Computed values

## perovskite-type RbNbO$_{3}$ (space group Amm2, orthorhombic)
HSE results
calculated band gap E$_{g}$: 3.8 eV

## α-quartz SiO$_{2}$ (space group P3$_{2}$21, trigonal)
GW (G₀W₀@r2SCAN) results
calculated band gap E$_{g}$: 9.8 eV
experimental value: band gap = 9.0 eV (quartz, approximate)

## Rb$_{3}$KMg$_{2}$H$_{8}$ (space group P$\bar{3}$m1, trigonal)
HSE results
calculated band gap E$_{g}$: 4.9 eV

## Pt2GaSi (space group Pmmn)
r²SCAN results
calculated band gap E$_{g}$: 0.0 eV

## SrAg$_{2}$Au$_{4}$ (space group I4/mmm, tetragonal)
HSE results
calculated band gap E$_{g}$: 0.0 eV

## Y$_{3}$PdO (space group Cmcm, orthorhombic)
r²SCAN results
calculated band gap E$_{g}$: 0.0 eV

## hexagonal Mo3 Rb1 Te3 (space group P63/m, no. 176)
HSE results
calculated band gap E$_{g}$: 0.0 eV

## EuBi$_{2}$O$_{4}$At (space group P4/mmm, tetragonal)
HSE results
calculated band gap E$_{g}$: 1.1 eV